gamma-platinum dibismuthide, r2SCAN-optimized geometry; LAK + Boltzmann transport with a constant mean free path (remark: not checked against measurements; without dispersion, so weakly bound layers or chains may lie too far apart); transverse orbital magnetoresistance Δρ/ρ (averaged over three axes, with field times mean free path at 100 T nm) 3.9 %; transverse orbital magnetoresistance Δρ/ρ (averaged over three axes, with field times mean free path at 1000 T nm) 80 %; longitudinal orbital magnetoresistance Δρ/ρ (averaged over three axes, with field times mean free path at 100 T nm) 1.6 %; longitudinal orbital magnetoresistance Δρ/ρ (averaged over three axes, with field times mean free path at 1000 T nm) 32 %
thermal ALD of IrSi on Si-terminated IrSi(011) (axes b < a < c) from IrCl(CO)3, then SiH3N(CH3)2, doses: 10 Pa for 2 s then 100 Pa for 10 s, with 5 s purges; a mean-field microkinetic model on rev-vdW-DF2 (worse than guessing on published processes) (remark: this model missed its lab check; growth from the precursor alone may be false; the model has no sink for the precursor's carbon, so any that stays limits growth; some by-products' volatility is assumed; by-products leave only because the model's crowding weakens their binding; unlimited, CVD-like growth from an endless supply of gas, off the film's composition, with solid C favoured; the amount may depend on the film's assumed reach); net Ir growth per cycle (400 °C) 74 atoms/nm²; net Si growth per cycle (400 °C) 120 atoms/nm²